vanadium [Im-3m], (10-10) surface plane, 11.1 Å film by r2SCAN → average DOS within approximately ±0.2 eV of the Fermi level 1.621 states/eV per atom
NiCu5Al4 [Cm], (010) surface plane, 4.1 Å film by r2SCAN → average DOS within approximately ±0.2 eV of the Fermi level 0.479 states/eV per atom
PdPtGe [I-4m2], (100) surface plane, 6.0 Å film by PBEsol → average DOS within approximately ±0.2 eV of the Fermi level 0.313 states/eV per atom
HfZrAuAg [P4mm], (110) surface plane, 9.8 Å film by PBEsol → average DOS within approximately ±0.2 eV of the Fermi level 0.729 states/eV per atom
dinickel silicide, (100)-oriented film, about 8 Å thick by r2SCAN → average DOS within approximately ±0.2 eV of the Fermi level 0.342 states/eV per atom
Ca3Pd4Sn2 [C2/m], (010) surface plane, 6.8 Å film by r2SCAN+SOC (remark: doubtful) → average DOS within approximately ±0.2 eV of the Fermi level 0.613 states/eV per atom
SrAgIn [P-62m] by HISS → average DOS within approximately ±0.2 eV of the Fermi level 0.498 states/eV per atom
Rh3Cu4 [I4/mmm], (110) surface plane, 9.4 Å film by r2SCAN → average DOS within approximately ±0.2 eV of the Fermi level 1.251 states/eV per atom